Calculated properties

1. NiAs-type SnCu, biaxially strained by +2.4% in the (10-10) plane, cell otherwise fixed: HSE06 hybrid DFT (remark: doubtful: the k-mesh, or the interpolation on it, may be too coarse) electronic DOS in a window of about ±0.2 eV centered on the Fermi energy 0.289 states/eV per atom, ⟨v_F⟩ 12.82 10⁵ m/s